Formula & Case & Functional & Remark & Energy relative to the polar Pca21 phase [meV per formula unit] \\
\hline
monoclinic (P21/c) ZrO2 with Sc on 3.12% of the cation sites and V on 3.12% of the cation sites & stress-free, one quasi-random Zr30ScVO64 cell & DFT-LDA & not checked against measurements & -38.0 \\
antipolar orthorhombic (Pbca) HfO2 with Mg on 6.25% of the cation sites and W on 6.25% of the cation sites & stress-free, one quasi-random Hf28Mg2W2O64 cell & r²SCAN & not checked against measurements & -8.4 \\
monoclinic HfO$_2$, space group P21/c, with Mg on 3.12% and Nb on 6.25% of cation sites & σ = 0, single SQS configuration, Hf$_{29}$Nb$_2$MgO$_{64}$ & HSE06 on r2SCAN+rVV10 geometries & not checked against measurements & -67.3 \\
Mg/W co-doped orthorhombic Pbcn Hf$_{0.5}$Zr$_{0.5}$O$_2$ with 3.12% Mg and 3.12% W on the cation sites & σ = 0, single SQS configuration, Hf$_{15}$Zr$_{15}$MgWO$_{64}$ & r2SCAN+rVV10 & not checked against measurements & 66.3 \\
Sc,W co-doped antipolar orthorhombic Pbca HfO$_2$ with 12.5% Sc and 6.25% W on the cation sites & σ = 0, single SQS configuration, Hf$_{26}$Sc$_4$W$_2$O$_{64}$ & r²SCAN & not checked against measurements & -7.4 \\
Ga,V co-doped antipolar orthorhombic Pbca HfO$_2$ with 9.38% Ga and 9.38% V on the cation sites & σ = 0, single SQS configuration, Hf$_{26}$Ga$_3$V$_3$O$_{64}$ & GGA-PBEsol & not checked against measurements & 27.7 \\
antipolar orthorhombic (Pbca) Hf0.25Zr0.75O2 with La on 6.25% of the cation sites and compensating vacancies on 1.56% of the O sites & stress-free, one quasi-random Zr23Hf7La2O63 cell & DFT-LDA & not checked against measurements & -8.2 \\
monoclinic ZrO$_2$, space group P21/c, with Y on 12.5% and W on 6.25% of cation sites & σ = 0, single SQS configuration, Zr$_{26}$Y$_4$W$_2$O$_{64}$ & HSE06 on r2SCAN+rVV10 geometries & not checked against measurements & -50.3 \\
tetragonal Hf$_{0.5}$Zr$_{0.5}$O$_2$:La,Mo (P42/nmc, 12.5% La and 6.25% Mo relative to all cations) & σ = 0, single SQS configuration, Hf$_{13}$Zr$_{13}$La$_4$Mo$_2$O$_{64}$ & HSE06 on r2SCAN+rVV10 geometries & the same calculation in r2SCAN+rVV10 missed its lab check; the tetragonal cell is distorted, and is tetragonal only on average & -28.6 \\
monoclinic (P21/c) ZrO2 with Y on 3.12% of the cation sites, Gd on 3.12% of the cation sites and compensating vacancies on 1.56% of the O sites & stress-free, one quasi-random Zr30YGdO63 cell & DFT-LDA & not checked against measurements & -26.8 \\
monoclinic (P21/c) Hf0.25Zr0.75O2 with Gd on 6.25% of the cation sites and compensating vacancies on 1.56% of the O sites & stress-free, one quasi-random Zr23Hf7Gd2O63 cell & DFT-LDA & not checked against measurements & -28.9 \\
tetragonal HfO$_2$:Ba,Mo (P42/nmc, 6.25% Ba and 6.25% Mo relative to all cations) & σ = 0, single SQS configuration, Hf$_{28}$Ba$_2$Mo$_2$O$_{64}$ & r2SCAN+rVV10 & this method missed its lab check; the tetragonal cell is distorted, and is tetragonal only on average & -15.4 \\
Tm-doped tetragonal (P42/nmc) Hf$_{0.5}$Zr$_{0.5}$O$_2$ with Tm on 6.25% of cation sites and compensating vacancies on 1.56% of O sites & σ = 0, single SQS configuration, Hf$_{15}$Zr$_{15}$Tm$_2$O$_{63}$ & HSE06 on r2SCAN+rVV10 geometries & the same calculation in r2SCAN+rVV10 missed its lab check & 23.8 \\
vacancy-compensated Pbcn-HfO$_2$ containing 3.12 at.% Al and 3.12 at.% Y on a cation basis with 1.56% of its O sites empty & σ = 0, single SQS configuration, Hf$_{30}$AlYO$_{63}$ & r2SCAN+rVV10 & not checked against measurements & 62.3 \\
Ba-doped tetragonal (P42/nmc) Hf$_{0.75}$Zr$_{0.25}$O$_2$ with Ba on 3.12% of cation sites and compensating vacancies on 1.56% of O sites & σ = 0, single SQS configuration, Hf$_{23}$Zr$_8$BaO$_{63}$ & r2SCAN+rVV10 & this method missed its lab check; the tetragonal cell is distorted, and is tetragonal only on average & 48.3 \\
P21/c monoclinic ZrO$_2$ with cation-site Sc (6.25%) and anion-site Cl (3.12%) & σ = 0, single SQS configuration, Zr$_{30}$Sc$_2$O$_{62}$Cl$_2$ & HSE06 on r2SCAN+rVV10 geometries & not checked against measurements & -62.5 \\